Computed values

Sc4TiIr5 (space group P4/mmm); PBEsol+DMFT; maximum long-time d-shell magnetic moment in the paramagnetic phase 0.126 μB; largest instantaneous d-shell moment m$_{inst}$ 1.541 μB; effective mass enhancement 1.037
A15 Mo$_{3}$Al, point defect Sn$_{Mo}$, 1 in 24; r2SCAN+SOC; average DOS within approximately ±0.4 eV of the Fermi level 0.488 states/eV per atom
K$_{2}$NaTlI$_{4}$ (space group P2/m, #10), point defect O$_{i}^{0}$, 32-atom cell, from the pure elements; DFT-PBEsol; E$_{f}$ 0.2 eV
WSeS (space group P-6m2, #187), point defect Cl$_{S}$, 1 in 8; optB88-vdW (remark: doubtful: it includes the strain energy of another functional's geometry); substitutional energy 1.5 eV
(112̄0)-oriented B₂C₂HfSr surface (space group P3̄m1, No. 164), 7.4 Å thick; DFT-PBEsol; vacuum work function 2.6 eV
GaGeO3 (space group P-31m); MACE-MPA-0 (machine-learned potential); G$_{VRH}$ 59.30 GPa; Young's modulus (Voigt–Reuss–Hill average) 154.1 GPa; C11 237.8 GPa; C12 94.68 GPa; C13 69.10 GPa; C33 216.4 GPa
Hf3RhPd2Al3, (10-10) film, about 12 Å thick (on the ordered crystal's own axes), with Li for the outermost Pd; DFT-PBEsol; calculated bandgap energy 0.0 eV
La$_{5}$Nb$_{2}$O$_{12}$ (space group C2/m, #12); DFT-PBEsol; average DOS within approximately ±0.4 eV of the Fermi level 0.105 states/eV per atom
Pt$_{2}$Sn$_{3}$ (space group P6$_{3}$/mmc, #194), point defect Lu$_{Sn}$ (10-fold site), 4.17% Lu; DFT (r2SCAN); average DOS within approximately ±0.4 eV of the Fermi level 0.306 states/eV per atom
IrPtGe$_{2}$ (space group P2$_{1}$/m, #11), (001) slab, 6.2 Å film; BEEF-vdW; vacuum work function 4.7 eV
Si$_{7}$C (space group I-42m, #121), point defect V$_{Si}^{0}$ (site 1 of 3), 32-atom cell; DD-RSH-CAM; calculated max. energy gap near E$_{F}$ 0.450 eV; calculated E$_{LUMO}$ − E$_{HOMO}$ 0.000 eV
TiTaB$_{3}$ (space group Cmcm, #63); TM; average DOS within approximately ±0.4 eV of the Fermi level 0.180 states/eV per atom
CaMgSbI (space group R-3m, #166), 2D slab, 2 layers; DFT (LDA); CBM depth below vacuum 4.0 eV
MgCd$_{3}$S$_{3}$Te (space group Cm, #8); hybrid DFT (HSE06); calculated max. energy gap near E$_{F}$ 1.473 eV; calculated E$_{LUMO}$ − E$_{HOMO}$ 1.473 eV
MnNi$_{2}$S$_{6}$ (space group C2/m, #12), 2D slab, 2 layers; MS1; ionization energy 5.9 eV
HfVO$_{4}$ (space group Pmmm, #47); DFT-PBEsol; average DOS within approximately ±0.4 eV of the Fermi level 0.413 states/eV per atom; DOS spin polarization near E$_{F}$ 97.67 %; G$_{VRH}$ 94.99 GPa; Young's modulus (Voigt–Reuss–Hill average) 249.7 GPa; largest single-site spin moment (m$_{max}$) 0.964 μB; isotropic Poisson ratio (VRH) 0.314